With r2SCAN, we obtain for the antiperovskite Na3OBr(100) surface a surface energy γ of 0.40 J m⁻².

With r2SCAN, we obtain for monoclinic Cu2SnSeS2 (Cc) an enthalpy of formation of -0.40 eV per atom.

With r2SCAN+rVV10, we obtain for phosphorus in an interstitial position in monoclinic InTe5 (Cm) an E_b of one added P atom of -0.44 eV, a relaxation volume of one P interstitial of 50.8 Å3 and a net spin moment change of the simulation cell after inserting one phosphorus atom of 0.00 Bohr magnetons.

Calculations on rhombohedral Ag3SnTe3 (R-3) with r2SCAN yield a G-modulus of 16 GPa and a modulus of elasticity of 41 GPa.

Calculations on hexagonal ZnHf4N3 (P63/mmc) with r2SCAN yield a density of 12.61 g/cc, a formation energy with respect to competing phases of 62 meV per atom, a cohesion energy of 6.63 eV per atom and a DOS at the Fermi level of 0.32 per eV per atom.

With r2SCAN, we obtain for the tetragonal BeHgGe2P4(121) surface (I-4) a surface energy γ of 0.75 J m⁻².

With r2SCAN, we obtain for Ti3PtN (R-3c) a particle elongation (Gibbs–Wulff construction) of 1, a flatness of the minimum-surface-energy crystal shape of 1, an area fraction of the dominant facet family in the Wulff shape of 24 %, a ⟨γ⟩_Wulff of 2.374 J m⁻², a formation energy at a particle size of 5 nm of -1.107 eV per atom and a particle sphericity from the Wulff construction of 0.97.

Calculations on Sr3AlSb3 (Cmce) with HSE06 with spin-orbit coupling yield an E_g,dir − E_g (HSE06+SOC) of 0.00 eV and a SOC-induced band gap narrowing (HSE06) of 0.20 eV.